Calculated properties

MEAM (force field) run on Ti2Pd3 [Cmcm], (001) surface, 4.6 Å film finished: surface energy = 1.96 J/m²
PET-MAD-S 1.6 (machine-learned potential) run on Cd2SSe [R-3m], (11-20) surface, 4.0 Å film finished: surface energy = 0.45 J/m²
PBE run on fluorite-type nickel disilicide, (110) face, film thickness 7.6 Å (remark: doubtful: it includes the strain energy of another functional's geometry) finished: surface energy = 1.03 J/m²
PBE run on Ga2AlSbAs2 [I-4m2], (100) face, film thickness 8.2 Å (remark: doubtful: it includes the strain energy of another functional's geometry) finished: surface energy = 0.54 J/m²
PBEsol run on CdAl2 [Immm], (100) surface, 10.1 Å film finished: surface energy = 0.83 J/m²
PW91 run on rock salt potassium fluoride, (110) face, film thickness 7.5 Å (remark: doubtful: it includes the strain energy of another functional's geometry) finished: surface energy = 0.39 J/m²
PBEsol run on Pt [Fm-3m], (110) surface, 9.7 Å film finished: surface energy = 2.29 J/m² [experiment: Pt (Fm-3m): mean surface energy = 2.28 J/m² (at the melting point)]
PET-OMAD-S (machine-learned potential) run on Ta2Nb4C3 [C2/m], (110) surface, 11.9 Å film finished: surface energy = 2.99 J/m²